Relaxed structures from a DFT study of Hg on Zn's site at the threading edge (a-type) dislocation in ZnO (P63mc)

They can include metastable forms and reference structures, such as a clean host or a free molecule. Learned potentials proposed many of the starting structures, and made any amorphous part.

The defect in the dipole's cell (HgO340Zn339, charge -1, net moment 1 μB), relaxed in r2SCAN:
680
Lattice="27.3351 0 0 1.646 28.0585 -0.0001 0 0 10.4225" pbc="T T T"
Zn 9.101 9.168 0.002
Zn 7.667 12.095 0
Zn 21.316 19.692 0.131
O 9.122 9.217 1.944
O 6.186 9.261 1.935
O 4.567 11.992 1.945
O 10.742 11.96 1.949
O 24.36 14.229 1.948
O 19.822 17.024 1.936
O 22.807 16.997 1.933
O 16.865 17.334 1.945
O 25.762 17.319 1.942
O 1.435 17.56 1.95
O 18.553 20.175 1.943
O 24.069 20.153 1.94
O 27.075 20.34 1.936
O 15.539 20.353 1.94
O 19.637 0.168 1.975
O 23.026 0.198 1.978
O 16.25 0.252 1.979
O 26.46 0.332 1.976
O 12.825 0.439 1.98
O 2.577 0.516 1.98
O 9.399 0.631 1.986
O 6.005 0.658 1.986
O 17.961 2.914 1.975
O 21.328 2.885 1.975
O 24.714 2.941 1.975
O 14.573 3.031 1.978
O 0.806 3.079 1.977
O 11.144 3.238 1.984
O 4.26 3.288 1.985
O 7.702 3.454 1.999
O 19.666 5.63 1.973
O 22.996 5.634 1.972
O 16.334 5.703 1.973
O 26.35 5.717 1.972
O 2.413 5.886 1.972
O 12.968 5.855 1.975
O 9.528 6.139 1.988
O 5.878 6.197 1.989
O 21.325 8.431 1.966
O 18.145 8.482 1.966
O 24.509 8.483 1.965
O 15.011 8.627 1.964
O 27.65 8.637 1.962
O 11.967 8.84 1.958
O 3.352 8.872 1.952
O 19.77 11.293 1.961
O 22.871 11.29 1.96
O 16.701 11.441 1.959
O 25.943 11.438 1.958
O 1.619 11.687 1.954
O 13.69 11.67 1.957
O 7.668 12.112 1.953
O 21.315 14.114 1.951
O 18.276 14.245 1.95
O 15.282 14.504 1.953
O 27.353 14.506 1.95
O 12.292 14.747 1.954
O 3.01 14.766 1.951
O 6.094 14.913 1.958
O 9.226 14.906 1.959
O 13.858 17.556 1.952
O 4.518 17.708 1.958
O 10.788 17.703 1.96
O 7.656 17.755 1.962
O 21.327 19.946 1.98
O 2.863 20.471 1.954
O 6.05 20.541 1.962
O 9.251 20.543 1.963
O 12.427 20.476 1.957
O 17.752 22.92 1.977
O 24.817 22.884 1.975
O 14.331 23.131 1.968
O 28.264 23.092 1.965
O 4.306 23.227 1.968
O 10.981 23.247 1.97
O 7.648 23.279 1.971
O 19.59 25.524 1.98
O 22.975 25.502 1.978
O 26.426 25.647 1.972
O 16.148 25.712 1.974
O 2.54 25.83 1.973
O 12.725 25.903 1.977
O 5.956 25.964 1.977
O 9.34 25.989 1.979
O 21.282 22.708 2.274
Zn 19.637 2.042 2.593
Zn 16.242 2.131 2.594
Zn 23.031 2.075 2.594
Zn 26.457 2.211 2.595
Zn 12.815 2.323 2.596
Zn 2.576 2.399 2.597
Zn 6.014 2.55 2.6
Zn 9.379 2.524 2.599
Zn 17.985 4.783 2.597
Zn 21.331 4.753 2.598
Zn 24.69 4.811 2.597
Zn 14.621 4.902 2.597
Zn 0.747 4.95 2.596
Zn 11.199 5.11 2.6
Zn 4.199 5.16 2.601
Zn 7.698 5.357 2.605
Zn 19.721 7.492 2.603
Zn 22.932 7.496 2.603
Zn 16.534 7.558 2.602
Zn 26.126 7.571 2.601
Zn 1.919 7.702 2.598
Zn 13.413 7.68 2.6
Zn 4.926 7.898 2.596
Zn 10.392 7.861 2.6
Zn 18.188 10.335 2.604
Zn 21.32 10.285 2.604
Zn 24.455 10.337 2.603
Zn 15.114 10.48 2.6
Zn 27.536 10.489 2.599
Zn 3.209 10.721 2.59
Zn 12.105 10.691 2.592
Zn 9.162 11.048 2.609
Zn 6.148 11.086 2.606
Zn 19.753 13.139 2.599
Zn 22.876 13.136 2.598
Zn 16.689 13.293 2.594
Zn 25.952 13.289 2.593
Zn 1.61 13.543 2.589
Zn 13.696 13.528 2.591
Zn 4.598 13.832 2.6
Zn 10.708 13.802 2.601
Zn 7.657 13.947 2.61
Zn 21.307 15.947 2.595
Zn 18.237 16.089 2.587
Zn 24.395 16.071 2.585
Zn 15.278 16.364 2.587
Zn 27.355 16.364 2.585
Zn 3.024 16.617 2.595
Zn 12.275 16.6 2.596
Zn 6.1 16.763 2.604
Zn 9.207 16.755 2.605
Zn 22.779 18.823 2.574
Zn 19.854 18.855 2.579
Zn 16.977 19.196 2.574
Zn 25.644 19.179 2.572
Zn 1.336 19.42 2.583
Zn 13.949 19.416 2.586
Zn 4.472 19.567 2.594
Zn 7.651 19.614 2.598
Zn 10.824 19.561 2.595
Zn 23.103 21.824 2.577
Zn 19.451 21.872 2.581
Zn 15.998 22.179 2.557
Zn 26.581 22.159 2.552
Zn 2.642 22.327 2.578
Zn 12.634 22.333 2.582
Zn 5.987 22.406 2.589
Zn 9.309 22.407 2.591
Zn 21.278 24.637 2.608
Zn 17.829 24.794 2.573
Zn 24.728 24.755 2.571
Zn 14.396 25.002 2.586
Zn 28.188 24.961 2.583
Zn 4.276 25.099 2.59
Zn 11.014 25.119 2.593
Zn 7.653 25.151 2.595
Zn 19.573 27.411 2.586
Zn 22.981 27.387 2.586
Zn 26.416 27.525 2.591
Zn 16.143 27.593 2.591
Zn 2.536 27.709 2.592
Zn 5.967 27.845 2.596
Zn 12.717 27.786 2.594
Zn 9.342 27.868 2.599
Zn 7.639 8.368 2.778
O 21.307 15.926 4.549
O 24.407 16.05 4.544
O 18.222 16.065 4.546
O 19.837 18.807 4.523
O 22.786 18.781 4.518
O 16.978 19.18 4.543
O 25.64 19.165 4.539
O 19.637 2.063 4.582
O 23.033 2.099 4.582
O 16.241 2.152 4.583
O 26.458 2.238 4.582
O 12.813 2.344 4.587
O 2.577 2.421 4.587
O 9.382 2.527 4.594
O 6.011 2.553 4.594
O 17.986 4.8 4.578
O 21.332 4.771 4.578
O 24.689 4.831 4.578
O 14.622 4.919 4.58
O 0.746 4.971 4.579
O 11.196 5.126 4.588
O 4.204 5.179 4.588
O 7.704 5.318 4.606
O 19.721 7.498 4.571
O 22.93 7.504 4.57
O 16.536 7.561 4.568
O 26.123 7.577 4.566
O 1.913 7.705 4.56
O 13.415 7.681 4.563
O 4.908 7.897 4.551
O 10.398 7.86 4.557
O 7.627 8.053 4.614
O 18.183 10.33 4.567
O 21.319 10.283 4.568
O 24.458 10.333 4.566
O 15.107 10.471 4.565
O 27.543 10.482 4.563
O 3.216 10.721 4.556
O 12.096 10.688 4.56
O 6.168 11.038 4.552
O 9.138 10.993 4.558
O 19.748 13.127 4.56
O 22.881 13.125 4.559
O 16.675 13.277 4.559
O 25.965 13.275 4.557
O 1.624 13.533 4.558
O 13.681 13.515 4.56
O 4.615 13.81 4.558
O 10.69 13.777 4.561
O 7.657 13.922 4.563
O 15.27 16.349 4.556
O 27.361 16.351 4.553
O 3.034 16.602 4.56
O 12.263 16.583 4.563
O 6.104 16.749 4.566
O 9.201 16.74 4.567
O 1.338 19.406 4.557
O 13.947 19.401 4.56
O 4.473 19.558 4.566
O 7.651 19.607 4.57
O 10.822 19.551 4.568
O 19.408 21.898 4.617
O 23.154 21.863 4.616
O 15.976 22.18 4.562
O 26.606 22.164 4.558
O 2.65 22.331 4.57
O 12.627 22.334 4.573
O 5.988 22.41 4.575
O 9.307 22.411 4.576
O 21.278 24.634 4.63
O 17.817 24.82 4.573
O 24.742 24.785 4.571
O 14.391 25.019 4.578
O 28.194 24.984 4.576
O 4.278 25.116 4.579
O 11.012 25.132 4.581
O 7.653 25.164 4.581
O 19.571 27.431 4.583
O 22.983 27.408 4.582
O 16.139 27.617 4.584
O 26.42 27.554 4.582
O 2.538 27.735 4.582
O 12.716 27.802 4.586
O 5.965 27.861 4.586
O 9.341 27.882 4.588
Zn 5.933 6.245 5.149
Zn 19.636 0.175 5.199
Zn 23.02 0.211 5.196
Zn 16.254 0.263 5.196
Zn 26.457 0.354 5.197
Zn 2.576 0.538 5.199
Zn 12.827 0.455 5.198
Zn 9.401 0.638 5.201
Zn 6.004 0.666 5.202
Zn 17.961 2.923 5.198
Zn 21.327 2.894 5.199
Zn 14.574 3.043 5.196
Zn 24.712 2.955 5.197
Zn 0.806 3.099 5.195
Zn 4.265 3.31 5.195
Zn 11.142 3.253 5.195
Zn 7.702 3.434 5.199
Zn 19.665 5.632 5.197
Zn 22.997 5.637 5.196
Zn 16.331 5.702 5.192
Zn 26.355 5.721 5.189
Zn 2.433 5.892 5.172
Zn 12.954 5.856 5.178
Zn 9.491 6.161 5.158
Zn 21.325 8.424 5.205
Zn 18.145 8.472 5.204
Zn 24.508 8.475 5.203
Zn 15.013 8.614 5.2
Zn 27.646 8.626 5.199
Zn 11.976 8.832 5.198
Zn 3.338 8.869 5.195
Zn 6.19 9.222 5.206
Zn 9.101 9.168 5.213
Zn 19.766 11.281 5.209
Zn 22.874 11.279 5.208
Zn 16.694 11.428 5.204
Zn 25.95 11.427 5.203
Zn 1.62 11.68 5.196
Zn 13.685 11.66 5.198
Zn 10.728 11.937 5.201
Zn 4.577 11.974 5.198
Zn 7.667 12.095 5.211
Zn 21.315 14.095 5.208
Zn 18.262 14.227 5.202
Zn 24.374 14.214 5.201
Zn 15.27 14.496 5.193
Zn 27.363 14.5 5.192
Zn 12.28 14.734 5.2
Zn 3.02 14.756 5.199
Zn 6.097 14.907 5.208
Zn 9.222 14.898 5.209
Zn 19.804 16.984 5.202
Zn 22.824 16.963 5.201
Zn 16.858 17.333 5.185
Zn 25.766 17.322 5.184
Zn 13.854 17.549 5.198
Zn 1.438 17.556 5.196
Zn 4.519 17.707 5.206
Zn 10.786 17.7 5.208
Zn 7.655 17.755 5.21
Zn 24.056 20.139 5.168
Zn 18.561 20.159 5.172
Zn 27.063 20.344 5.191
Zn 15.549 20.354 5.193
Zn 2.855 20.476 5.199
Zn 6.046 20.547 5.206
Zn 9.254 20.548 5.207
Zn 12.435 20.478 5.202
Zn 21.282 22.701 5.156
Zn 17.746 22.941 5.177
Zn 24.823 22.907 5.175
Zn 14.342 23.142 5.192
Zn 28.253 23.108 5.189
Zn 4.299 23.242 5.198
Zn 7.648 23.292 5.202
Zn 10.987 23.259 5.2
Zn 19.583 25.531 5.198
Zn 22.982 25.51 5.198
Zn 16.153 25.727 5.196
Zn 26.419 25.666 5.195
Zn 2.536 25.852 5.198
Zn 12.73 25.917 5.199
Zn 5.954 25.98 5.201
Zn 9.341 26.002 5.202
Zn 21.32 19.653 5.363
O 6.186 9.261 7.147
O 22.805 17.012 7.148
O 25.764 17.317 7.149
O 24.079 20.13 7.115
O 18.546 20.152 7.121
O 19.637 0.163 7.189
O 23.024 0.197 7.186
O 16.251 0.251 7.188
O 26.46 0.333 7.187
O 12.824 0.44 7.19
O 2.577 0.516 7.191
O 9.399 0.631 7.197
O 6.005 0.658 7.197
O 17.962 2.914 7.186
O 21.327 2.884 7.186
O 24.714 2.94 7.186
O 14.574 3.031 7.188
O 0.806 3.08 7.188
O 11.144 3.238 7.195
O 4.26 3.288 7.196
O 7.702 3.454 7.21
O 19.666 5.63 7.184
O 22.996 5.634 7.183
O 16.335 5.703 7.184
O 26.349 5.717 7.183
O 2.413 5.886 7.183
O 12.969 5.855 7.186
O 9.528 6.139 7.199
O 5.878 6.197 7.2
O 21.325 8.431 7.178
O 18.145 8.482 7.177
O 24.509 8.483 7.176
O 15.011 8.627 7.175
O 27.65 8.637 7.173
O 11.967 8.84 7.168
O 3.352 8.872 7.163
O 9.122 9.217 7.155
O 19.77 11.295 7.172
O 22.87 11.292 7.171
O 16.702 11.442 7.171
O 25.943 11.439 7.169
O 1.619 11.686 7.165
O 13.69 11.67 7.168
O 4.567 11.992 7.157
O 10.742 11.959 7.16
O 7.668 12.112 7.164
O 21.315 14.118 7.162
O 18.277 14.249 7.162
O 24.359 14.233 7.16
O 15.282 14.504 7.163
O 27.353 14.505 7.16
O 12.292 14.747 7.165
O 3.01 14.766 7.162
O 6.094 14.913 7.169
O 9.226 14.906 7.17
O 19.825 17.037 7.151
O 16.863 17.333 7.152
O 1.436 17.56 7.161
O 13.857 17.555 7.163
O 4.519 17.708 7.169
O 10.787 17.702 7.171
O 7.656 17.755 7.173
O 21.328 19.971 7.196
O 27.078 20.341 7.152
O 15.537 20.353 7.156
O 2.865 20.47 7.164
O 6.05 20.54 7.172
O 9.251 20.542 7.174
O 12.426 20.476 7.167
O 21.28 22.723 7.18
O 17.731 22.93 7.156
O 24.838 22.894 7.153
O 14.33 23.131 7.173
O 28.266 23.092 7.17
O 4.307 23.227 7.178
O 10.981 23.247 7.18
O 7.648 23.279 7.181
O 19.573 25.524 7.188
O 22.992 25.502 7.188
O 26.428 25.647 7.184
O 16.145 25.712 7.186
O 2.542 25.83 7.184
O 12.724 25.904 7.187
O 5.957 25.964 7.188
O 9.339 25.989 7.189
Zn 23.118 21.828 7.671
Zn 19.439 21.877 7.679
Zn 19.637 2.039 7.805
Zn 16.243 2.13 7.805
Zn 23.031 2.073 7.805
Zn 26.456 2.211 7.806
Zn 12.816 2.323 7.806
Zn 2.576 2.399 7.808
Zn 6.014 2.55 7.811
Zn 9.379 2.524 7.81
Zn 17.985 4.783 7.809
Zn 21.331 4.753 7.809
Zn 24.689 4.811 7.808
Zn 14.621 4.902 7.807
Zn 0.747 4.95 7.807
Zn 11.199 5.11 7.811
Zn 4.199 5.16 7.812
Zn 7.698 5.357 7.815
Zn 19.721 7.492 7.815
Zn 22.932 7.497 7.814
Zn 16.534 7.558 7.814
Zn 26.126 7.571 7.812
Zn 1.919 7.702 7.809
Zn 13.413 7.68 7.811
Zn 4.926 7.898 7.807
Zn 10.392 7.861 7.811
Zn 18.188 10.336 7.815
Zn 21.32 10.286 7.815
Zn 24.455 10.338 7.814
Zn 15.115 10.481 7.811
Zn 27.536 10.49 7.809
Zn 3.209 10.721 7.801
Zn 12.105 10.691 7.803
Zn 9.162 11.048 7.82
Zn 6.148 11.086 7.817
Zn 19.754 13.141 7.81
Zn 22.875 13.138 7.81
Zn 16.69 13.295 7.805
Zn 25.95 13.291 7.803
Zn 1.61 13.543 7.799
Zn 13.697 13.528 7.801
Zn 4.598 13.832 7.811
Zn 10.708 13.802 7.812
Zn 7.658 13.947 7.821
Zn 21.308 15.952 7.804
Zn 18.239 16.095 7.796
Zn 24.393 16.077 7.794
Zn 15.279 16.364 7.796
Zn 27.355 16.364 7.794
Zn 3.024 16.617 7.806
Zn 12.274 16.6 7.807
Zn 6.1 16.762 7.815
Zn 9.207 16.755 7.816
Zn 22.781 18.839 7.803
Zn 19.853 18.87 7.806
Zn 16.978 19.196 7.785
Zn 25.644 19.178 7.783
Zn 1.339 19.419 7.795
Zn 13.948 19.415 7.797
Zn 4.472 19.567 7.804
Zn 7.651 19.614 7.809
Zn 10.824 19.561 7.807
Zn 15.998 22.181 7.769
Zn 26.582 22.161 7.763
Zn 2.642 22.327 7.786
Zn 12.635 22.333 7.79
Zn 5.987 22.405 7.799
Zn 9.309 22.407 7.801
Zn 21.278 24.618 7.769
Zn 24.736 24.748 7.793
Zn 17.822 24.789 7.795
Zn 14.394 25.001 7.795
Zn 28.19 24.96 7.793
Zn 4.277 25.099 7.8
Zn 11.014 25.118 7.803
Zn 7.653 25.15 7.805
Zn 19.572 27.406 7.804
Zn 22.982 27.382 7.804
Zn 26.416 27.526 7.799
Zn 16.144 27.594 7.8
Zn 2.536 27.709 7.802
Zn 5.967 27.845 7.806
Zn 12.718 27.786 7.804
Zn 9.342 27.868 7.81
Zn 7.639 8.368 7.989
O 19.827 18.81 9.749
O 22.792 18.787 9.745
O 19.16 21.847 9.676
O 23.411 21.812 9.67
O 19.637 2.067 9.793
O 23.036 2.106 9.792
O 16.238 2.16 9.794
O 26.46 2.242 9.793
O 12.811 2.348 9.797
O 2.578 2.424 9.797
O 9.381 2.529 9.805
O 6.011 2.555 9.805
O 17.986 4.801 9.79
O 21.332 4.772 9.789
O 24.69 4.834 9.789
O 14.621 4.922 9.791
O 0.747 4.972 9.789
O 11.195 5.128 9.799
O 4.205 5.18 9.799
O 7.703 5.319 9.817
O 19.721 7.498 9.782
O 22.93 7.504 9.781
O 16.535 7.561 9.779
O 26.123 7.578 9.777
O 1.913 7.705 9.771
O 13.414 7.682 9.774
O 4.909 7.897 9.761
O 10.398 7.861 9.768
O 7.627 8.053 9.825
O 18.183 10.329 9.778
O 21.319 10.282 9.779
O 24.458 10.332 9.777
O 15.106 10.47 9.776
O 27.543 10.481 9.774
O 3.217 10.72 9.767
O 12.094 10.686 9.771
O 6.168 11.037 9.763
O 9.138 10.992 9.769
O 19.748 13.126 9.771
O 22.88 13.124 9.771
O 16.674 13.275 9.769
O 25.965 13.273 9.767
O 1.627 13.529 9.768
O 13.678 13.511 9.771
O 4.616 13.809 9.769
O 10.688 13.776 9.773
O 7.657 13.921 9.774
O 21.306 15.925 9.758
O 24.406 16.047 9.753
O 18.221 16.061 9.756
O 15.26 16.339 9.766
O 27.371 16.341 9.763
O 3.038 16.599 9.772
O 12.258 16.58 9.774
O 6.105 16.747 9.777
O 9.2 16.739 9.778
O 25.671 19.141 9.751
O 16.945 19.155 9.755
O 1.354 19.401 9.768
O 13.931 19.396 9.77
O 10.816 19.55 9.779
O 4.479 19.557 9.777
O 7.65 19.606 9.781
O 15.928 22.183 9.774
O 26.655 22.167 9.77
O 2.667 22.331 9.779
O 12.611 22.334 9.781
O 5.992 22.41 9.785
O 9.303 22.41 9.786
O 21.276 24.75 9.76
O 17.804 24.829 9.797
O 24.754 24.795 9.795
O 14.382 25.025 9.789
O 28.202 24.99 9.786
O 4.281 25.119 9.79
O 11.008 25.134 9.792
O 7.653 25.165 9.792
O 22.993 27.428 9.797
O 19.56 27.451 9.798
O 16.133 27.626 9.793
O 26.426 27.563 9.791
O 2.541 27.74 9.793
O 12.713 27.806 9.796
O 5.966 27.864 9.796
O 9.34 27.884 9.799
Hg 21.291 22.488 10.348
Zn 19.636 0.176 10.405
Zn 23.028 0.22 10.409
Zn 16.246 0.272 10.409
Zn 26.462 0.359 10.409
Zn 2.578 0.541 10.411
Zn 12.822 0.461 10.409
Zn 9.399 0.641 10.412
Zn 6.004 0.668 10.413
Zn 17.961 2.924 10.409
Zn 21.327 2.895 10.409
Zn 14.571 3.047 10.407
Zn 24.715 2.959 10.408
Zn 0.808 3.101 10.407
Zn 4.265 3.312 10.406
Zn 11.14 3.255 10.407
Zn 7.701 3.435 10.41
Zn 19.665 5.632 10.409
Zn 22.997 5.638 10.407
Zn 16.33 5.703 10.403
Zn 26.356 5.722 10.4
Zn 2.434 5.893 10.383
Zn 12.953 5.857 10.389
Zn 5.933 6.245 10.36
Zn 9.49 6.162 10.369
Zn 21.325 8.424 10.416
Zn 18.145 8.472 10.415
Zn 24.508 8.475 10.414
Zn 15.012 8.613 10.412
Zn 27.647 8.625 10.41
Zn 11.975 8.832 10.409
Zn 3.338 8.868 10.407
Zn 6.19 9.222 10.417
Zn 19.766 11.281 10.42
Zn 22.873 11.279 10.42
Zn 16.694 11.427 10.415
Zn 25.95 11.425 10.414
Zn 1.621 11.677 10.408
Zn 13.684 11.657 10.41
Zn 10.728 11.936 10.412
Zn 4.577 11.973 10.41
Zn 21.315 14.095 10.42
Zn 18.261 14.224 10.413
Zn 24.373 14.212 10.412
Zn 15.267 14.488 10.405
Zn 27.366 14.492 10.404
Zn 12.279 14.733 10.411
Zn 3.021 14.754 10.41
Zn 6.098 14.906 10.419
Zn 9.221 14.898 10.42
Zn 19.804 16.983 10.41
Zn 22.822 16.963 10.408
Zn 16.848 17.315 10.4
Zn 25.776 17.303 10.398
Zn 13.85 17.545 10.408
Zn 1.441 17.552 10.407
Zn 4.521 17.706 10.417
Zn 10.784 17.699 10.419
Zn 7.655 17.755 10.421
Zn 18.514 20.133 10.404
Zn 24.101 20.113 10.402
Zn 27.081 20.342 10.395
Zn 15.53 20.352 10.398
Zn 2.864 20.477 10.411
Zn 6.049 20.548 10.417
Zn 9.251 20.549 10.419
Zn 12.426 20.48 10.414
Zn 24.891 22.918 10.405
Zn 17.682 22.951 10.406
Zn 28.282 23.117 10.405
Zn 4.309 23.246 10.411
Zn 14.313 23.151 10.406
Zn 7.648 23.294 10.414
Zn 10.978 23.262 10.412
Zn 19.582 25.543 10.402
Zn 22.982 25.521 10.401
Zn 16.141 25.738 10.406
Zn 26.431 25.678 10.405
Zn 2.542 25.858 10.409
Zn 12.723 25.923 10.41
Zn 5.956 25.983 10.412
Zn 9.339 26.005 10.413
